Calculated properties

r2SCAN predicts that an O atom (bonded to 2 Ga and 1 Zn; 3.82 Å from the defect) at an O vacancy holding two H (charge 0; as two H on metals; the missing O was bonded to 3 Ga; nearest metals Ga at 1.8 Å, Ga at 2.1 Å, Ga at 2.2 Å, Ga at 3.1 Å and Zn at 3.4 Å) in non-crystalline Ga-Zn oxide of metal composition Ga:Zn = 5:1 (remark: not checked against measurements; a learned potential made the glass; with the core hole its sign may differ) has an initial-state O 1s binding-energy shift (relative to its element's mean in the defect-free film) of -0.01 eV and an initial-state O 1s binding-energy shift (relative to the same atom without the defect) of 0.03 eV.